Calculated properties

compound; symmetry; theory; result
holmium tantalum carbide HoTa₄C₅; I4/m; PBE; formation energy per atom -0.5 eV per atom
intermetallic YNi₆Sn₆; P6/mmm; r2SCAN; cell volume per atom 17 Å³ per atom
potassium palladium chromium fluoride KPdCrF₆; P3̄1c; r2SCAN+U fit to orders; "magnon band width W_mag (fit to spin configurations) 9 meV; Curie-Weiss temperature from energy mapping -27 K"
Gd₉O₆N₅; P2/m; PBE; formation energy per atom -2.4 eV per atom